We ran r2SCAN+rVV10 on Na3InCl6 in P-31c, trigonal and found that its formation energy is -1.9 eV/atom.
When ZrPS in P4/nmm, tetragonal is calculated with r2SCAN+rVV10, the computed band gap is 0.0 eV.
When BaCaSi in Pnma, orthorhombic is calculated with DFT (PBE), the density is 3.44 g/cm³, the energy above competing phases is -32 meV/atom and the cohesive energy is 3.22 eV/atom.
When VReO6 in C2 is calculated with HSE06 hybrid DFT, the computed band gap is 3.0 eV.